Formula  Case  Functional  Remark  Slab energy in excess of the bulk crystal divided by the total area of both surfaces [J m-2]  ΔE vs. bulk monoclinic (P21/c) [meV per cation]  Vacuum-level shift on going from the negatively to the positively polarised face [eV]
a free-standing (001) film of 2 cation layers cut from polar orthorhombic (Pca21) ZrO2  polar axis c, 1×2 cell, with 1 × (O²⁻ added on the positive face and O²⁻ taken off on the negative face) per 53 Å² cell, faces named by its polarization as cut  LDA on r2SCAN+rVV10 geometries  not checked against measurements; the film left that phase as it relaxed, and what it became depends on the search  1.314  1134.7  0.00